Within WC, K2TaBr6 (Fm-3m) is found to have a Poisson's ratio (Hill average) of 0.283, a longitudinal speed of sound in a polycrystal of 2.484 km/s, a transverse speed of sound in a polycrystal of 1.366 km/s and an elastic Debye temperature of 145.3 K. Within evGW0@r2SCAN, CsRbO$_{8}$BrCl (R3m, no. 160) is found to have a calculated band gap of 8.7 eV. strontium copper tungstate (I4/m, no. 87) (+1.5% biaxial (100) strain at constant perpendicular cell length) was studied in optB88-vdW, where its density of states within about 0.2 eV of the Fermi level equals 0.300 states/eV per atom. HfPt2S6 (P-31m) was studied in r2SCAN+D3(BJ), where its mean electron effective mass equals 1.01 electron masses. BeCN$_{2}$ (I-42d, no. 122) ((001)-plane biaxial strain: +0.75%) was studied in PBEsol, where its mean electron effective mass equals 0.92 electron masses. Sr$_{2}$SeI$_{2}$ (P-3m1, no. 164) (using the Sr$_{2}$TeI$_{2}$ cell parameters) was studied in DD-r2SCANH, where its calculated smallest direct gap equals 5.167 eV. Within r2SCAN, Li4Si2S5O (Cm) is found to have a formation energy of -1.3 eV per atom. ThCr2Si2-type SmCo₂P₂ (under uniaxial strain of -1.6% in the [001] direction) was studied in BEEF-vdW, where its density of states within about 0.2 eV of the Fermi level equals 1.571 states/eV per atom, its spin polarisation near the Fermi level equals 71.18 %, its largest spin moment on one atom equals 5.392 μB, its energy relative to the unstrained cell equals 0.787 meV/atom and its uniaxial stress, positive in tension equals -1.004 GPa. Ta$_{2}$WMoSe$_{8}$ (P-6m2, no. 187) (+0.8% strain applied along the [11-20] axis) was studied in r2SCAN+D3(BJ), where its density of states within about 0.4 eV of the Fermi level equals 0.349 states/eV per atom, its energy relative to the unstrained cell equals 0.655 meV/atom and its uniaxial stress, positive in tension equals 1.276 GPa. Pb$_{2}$HfTiO$_{6}$ (I4/mmm, no. 139) was studied in HSE06, where its volume equals 13 Å³ per atom. Within vdW-DF-cx, MoNiAg$_{2}$Al$_{6}$ (Amm2, no. 38) (9 GPa) is found to have a density of states within about 0.2 eV of the Fermi level of 0.309 states/eV per atom. Within PBEsol, SrCu$_{2}$O$_{2}$ (I4$_{1}$/amd, no. 141) is found to have a volume of 14 Å³ per atom. scandium disilicide (I4$_{1}$/amd, no. 141) was studied in PBEsol, where its density of states within about 0.2 eV of the Fermi level equals 0.401 states/eV per atom. Within CAM-B3LYP, Cd$_{2}$Mn$_{2}$SSe$_{3}$ (P1, no. 1) (-1.2% strain applied along the [001] axis) is found to have a calculated band gap of 5.0 eV. LuI$_{3}$O$_{9}$ (P2$_{1}$/c, no. 14) (using the EuI$_{3}$O$_{9}$ cell parameters) was studied in revPBE0, where its calculated smallest direct gap equals 5.356 eV. ordered In$_{0.75}$Ga$_{0.25}$Se (R3m, no. 160) ((0001)-plane biaxial strain: +1%) was studied in HSE06+D3, where its volume equals 29 Å³ per atom.